compound, case, functional, remark, result
(110) surface of silicon with every outermost atom terminated by a single hydrogen atom, "etch step (*Si)SiF3 + HF(g) + HF(g) → *SiH + HF(g) + SiF4(g) (HF breaking the last Si-Si back bond, with a second HF as the proton's relay; once the site has reacted with 2 HF), 1.25 nm² cell", rev-vdW-DF2//r2SCAN+rVV10, not checked against measurements, co-adsorption energy of both molecules before reaction (negative if bound) -0.59 eV
(0001) surface of β-Si3N4 covered by 6.0 NH2 and 6.0 NH per nm², "reaction N-Hf(C5H5)(NMe2)2* + NH3 + NH3 → N-Hf(C5H5)(NH2)(NMe2)* + HNMe2 + NH3 (co-reactant's ligand exchange; following N-H* + HfCp(NMe2)3 → N-Hf(C5H5)(NMe2)2* + HNMe2; the grafted Hf is bonded to one NH of the surface), 1.50 nm² cell", rev-vdW-DF2//r2SCAN+rVV10, not checked against measurements, "co-adsorption energy of both molecules before reaction (negative if bound) -0.72 eV; reaction energy (from the separated reactants to the separated products) 0.08 eV; reaction energy (from the separated reactants to the separated products, at the best site found) -0.17 eV; reaction energy (from the separated reactants to the adsorbed products, before desorption) -0.25 eV; desorption energy of both gaseous products 0.33 eV"
SiO2(101) surface (α-cristobalite) bearing 4.9 OH/nm² as single silanols, "reaction O-H* + SiMe3(OMe) + H2O → O-SiMe3* + MeOH + H2O (first ligand exchange), 1.63 nm² cell", RPBE//r2SCAN+rVV10, not checked against measurements, "co-adsorption energy of both molecules before reaction (negative if bound) -0.36 eV; reaction energy (from the separated reactants to the separated products) -0.09 eV; reaction energy (from the separated reactants to the separated products, at the best site found) -0.09 eV; reaction energy (from the separated reactants to the adsorbed products, before desorption) -0.33 eV; desorption energy of both gaseous products 0.24 eV"
(100) surface of Si0.5Ge0.5 in the 2×1 reconstruction with one H at each end of every dimer, "etch step (*Si)2SiF2 + HF(g) + H2O(g) → (*Si)SiF3 + *SiH + H2O(g) (HF breaking the Si-Si back bond, with H2O as the proton's relay; once the site has reacted with 1 HF), at the Si that starts bonded to F at 1.60, F at 1.61, Si at 2.34 and Si at 2.35 Å, whose 2.35 Å bond breaks, 1.22 nm² cell", r2SCAN+rVV10, not checked against measurements; one random arrangement of the alloy, "co-adsorption energy of both molecules before reaction (negative if bound) -0.90 eV; reaction energy (from the separated reactants to the separated products) -1.30 eV; reaction energy (from the separated reactants to the adsorbed products, before desorption) -1.46 eV; desorption energy of the gaseous product 0.16 eV"
OH-covered 4H-SiC(0001) (one OH on each outermost Si), "etch step (*C)3Si(OH) + H2O(g) + H2O(g) → (*C)2Si(OH)2 + *CH + H2O(g) (H2O breaking the Si-C back bond, with a second H2O as the proton's relay), 0.98 nm² cell", HSE06-D3(BJ)//r2SCAN+rVV10, not checked against measurements; on the hexagonally stacked one of this polytype's two terraces, "co-adsorption energy of both molecules before reaction (negative if bound) -0.98 eV; reaction energy (from the separated reactants to the separated products) 2.08 eV; reaction energy (from the separated reactants to the separated products, at the best site found) 1.81 eV; reaction energy (from the separated reactants to the adsorbed products, before desorption) 1.59 eV"